Calculated properties

trigonal ordered WS$_{1.5}$Te$_{0.5}$ (P3m1, #156) / LDA / CBM effective mass: 0.43 m_e
monoclinic Se$_{3}$Cl$_{2}$ (P2$_{1}$/c, #14), -2.4% uniaxial strain parallel to [100] / PBEsol+D3(BJ) / CBM effective mass: 0.72 m_e
tetragonal Sr$_{2}$TiSnO$_{6}$ (I4/m, #87) / PBEsol / CBM effective mass: 0.60 m_e
ordered Sn$_{0.5}$Ge$_{0.5}$Se$_{2}$, sheet / PBE (remark: doubtful: the gap is so narrow that the bands may be inverted) / CBM effective mass: 0.37 m_e